Computed values

gas-phase dissociative ionization e⁻ + Cr(CO)4(CNMe) → Cr(CO)3(CNMe)⁺ + CO + 2 e⁻, CNMe: methyl isocyanide by ωB97M-V//ωB97X-D3(BJ) (remark: far from the other functionals; a ground state's spin is unsure) => thermochemical onset at 0 K 6.99 eV
gas-phase dipolar dissociation AsCl2(NiPr2) + e⁻ → AsCl2⁻ + NiPr2⁺ (rearranged) + e⁻ by B2GP-PLYP-D3(BJ)//ωB97X-D3(BJ) (remark: not checked against measurements; a ground state's spin is unsure) => thermochemical onset at 0 K 5.49 eV
gas-phase dissociative electron attachment e⁻ + Mg(iPr)2 → Mg(iPr) + iPr⁻ by ωB97M-V//ωB97X-D3(BJ) (remark: not checked against measurements) => thermochemical onset at 0 K 2.39 eV
the gas-phase dissociative ionization e⁻ + SnF4(PH3) → SnF4 + PH3⁺ + 2 e⁻ by CCSD(T)//ωB97X-D3(BJ) (remark: not checked against measurements) => thermochemical onset at 0 K 10.32 eV
gas-phase dissociative attachment (e + La(OAc)3 → OAc + La(OAc)2⁻) by PBE0-D3(BJ)//ωB97X-D3(BJ) (remark: not checked against measurements) => thermochemical onset at 0 K 5.44 eV
the gas-phase ion-pair formation e⁻ + SnEtCl3 → SnCl3⁻ + C2H5⁺ + e⁻ by CCSD(T)//ωB97X-D3(BJ) (remark: not checked against measurements) => thermochemical onset at 0 K 6.82 eV
gas-phase dissociative electron attachment e⁻ + CoCp(SMe2) → Co(SMe2) + Cp⁻ by PBE0-D3(BJ)//ωB97X-D3(BJ) (remark: not checked against measurements; a ground state's spin is unsure) => thermochemical onset at 0 K 1.93 eV
gas-phase ion-pair formation e⁻ + TeMe(OSiMe3) → Te(OSiMe3)⁻ + CH3⁺ + e⁻ by r²SCAN-D4//ωB97X-D3(BJ) (remark: not checked against measurements) => thermochemical onset at 0 K 10.26 eV
gas-phase dissociative electron attachment e⁻ + CrCp(CO)(NO) → Cr(CO)(NO) + Cp⁻ by PBE0-D3(BJ)//ωB97X-D3(BJ) (remark: not checked against measurements) => thermochemical onset at 0 K 1.87 eV
gas-phase dipolar dissociation AsH2(NiPr2) + e⁻ → AsH2⁻ + NiPr2⁺ (rearranged) + e⁻ by CCSD(T)//ωB97X-D3(BJ) (remark: not checked against measurements) => thermochemical onset at 0 K 5.64 eV
gas-phase dissociative ionization e⁻ + BMe3(thf) → BMe3⁺ + THF + 2 e⁻, thf: tetrahydrofuran by r²SCAN-D4//ωB97X-D3(BJ) (remark: not checked against measurements) => thermochemical onset at 0 K 9.73 eV
gas-phase dissociative electron attachment e⁻ + TiCl3(dmp) → TiCl2(dmp)⁻ + Cl, dmp: 3-dimethylaminopropyl by ωB97M-V//ωB97X-D3(BJ) (remark: not checked against measurements) => thermochemical onset at 0 K 2.57 eV
the gas-phase ion-pair formation e⁻ + ZrF(NMe2)2 → ZrF(NMe2)⁻ + NMe2⁺ (rearranged) + e⁻ by r²SCAN-D4//ωB97X-D3(BJ) (remark: not checked against measurements) => thermochemical onset at 0 K 9.29 eV
gas-phase dissociative ionization e⁻ + La(NMe2)3 → La(NMe2)2⁺ + NMe2 + 2 e⁻ by ωB97M-V//ωB97X-D3(BJ) (remark: not checked against measurements) => thermochemical onset at 0 K 8.00 eV
the gas-phase dissociative electron attachment e⁻ + LaH(OEt)2 → La(OEt)2⁻ + H by r²SCAN-D4//ωB97X-D3(BJ) (remark: not checked against measurements) => thermochemical onset at 0 K 2.22 eV
gas-phase dissociative electron attachment e⁻ + GeCl2(NMe3) → GeCl(NMe3) + Cl⁻ by CCSD(T)//ωB97X-D3(BJ) (remark: not checked against measurements) => thermochemical onset at 0 K 0.63 eV